HSE06 hybrid DFT run on Si, Sb–Si complex (Sb_Si–Si_i), charge 0, spin 1/2, about Cs symmetry, nucleus: Si with 4 Si at 2.35 to 2.41 Å, 3.21 Å from the atom with the most spin, mean of 2 alike (remark: the isotropic part lacks core polarization) finished: ²⁹Si A-tensor principal component of least magnitude = -71.1 MHz, ²⁹Si principal hyperfine coupling constant (intermediate in magnitude) = -71.8 MHz, silicon-29 hyperfine interaction along the principal axis of strongest coupling = -76.9 MHz
r2SCAN meta-GGA run on amorphous In-Ga-Zn oxide (In:Ga:Zn = 2:3:1), 19 non-hydroxyl O atoms (those within 4 Å of the defect) at an O vacancy holding two H (charge +2; as one H on metal and a hydroxyl; the missing O was bonded to 2 In, 1 Ga and 1 Zn; nearest metals Ga at 1.8 Å, In at 2.2 Å, Zn at 2.5 Å, In at 2.5 Å and In at 3.6 Å) (remark: not checked against measurements; a learned potential made the glass; without the cell's charged background, about 0.2 eV higher per unit of positive charge) finished: mean initial-state O 1s core-level shift (CLS) in binding energy vs. the same atoms without the defect = 0.22 eV
r²SCAN+rVV10 run on polar orthorhombic (Pca21) Hf0.5Zr0.5O2, (001) epitaxial film, -1% biaxial strain, alloy modeled by one Hf16Zr16O64 SQS finished: mean Bader charge on Hf atoms = 2.73 e, mean Bader charge on Zr atoms = 2.69 e, mean Bader charge on O atoms = -1.35 e
dielectric-dependent range-separated hybrid r²SCAN run on substitutional Ti–Se vacancy complex, with Ti at the W site, in freestanding monolayer 2H-WSe2 finished: ground-state charge for electron chemical potential at midgap = -1 e, maximum stable defect charge q_max = 1 e, lowest stable charge state = -2 e
RPBE//rev-vdW-DF2 run on *SiHCl3 → *SiHCl2 + *Cl over Mo(111) (remark: it probably has a faster way to split; the saddle is mainly another motion than the bond's breaking) finished: ETS − E(gas-phase reactant) = 0.49 eV
PBE0-D3(BJ)//ωB97X-D3(BJ) run on the gas-phase dissociative electron attachment e⁻ + Rh(EtCp)2 → Rh(EtCp) + EtCp⁻ (remark: not checked against measurements) finished: thermochemical threshold at 0 K = 2.17 eV
HSE06 + transition-state theory with r²SCAN prefactors run on interstitial hydrogen in amorphous indium gallium zinc oxide (In:Ga:Zn = 4:1:1), averaged across sites (remark: a learned potential made the glass; not checked against measurements) finished: base-10 logarithm of the transition-state-theory rate (per second) of the lowest-barrier proton migration step to another O, q = +1, 100 °C = 6.6, base-10 logarithm of the transition-state-theory rate (per second) of the lowest-barrier proton migration step to another O, q = +1, 250 °C = 8.4, base-10 logarithm of the transition-state-theory rate (per second) of the lowest-barrier proton migration step to another O, q = +1, 400 °C = 9.5
transition-state theory on RPBE//r²SCAN+rVV10 run on α-cristobalite SiO2(101) with 4.9 single silanols per nm², etch step (*CH2)2(*O)SiF + HF(g) → (*CH2)2SiF2 + *OH (HF breaking the Si-O back bond; CH2 in place of two of the site's O neighbours), 1.63 nm² cell (remark: r2SCAN+rVV10 missed its lab check on barriers) finished: base-10 logarithm of the reaction rate in s⁻¹ per unoccupied site, starting from the gaseous reactant at 1 Torr and 25 °C = -25.5, base-10 logarithm of the reaction rate in s⁻¹ per unoccupied site, starting from the gaseous reactant at 1 Torr and 250 °C = -13.6, base-10 logarithm of the reaction rate in s⁻¹ per unoccupied site, starting from the gaseous reactant at 1 Torr and 600 °C = -7.2, log10(k/s⁻¹) for barrier crossing from the adsorbed state at 25 °C = -20.9, log10(k/s⁻¹) for barrier crossing from the adsorbed state at 250 °C = -6.7, log10(k/s⁻¹) for barrier crossing from the adsorbed state at 600 °C = 0.8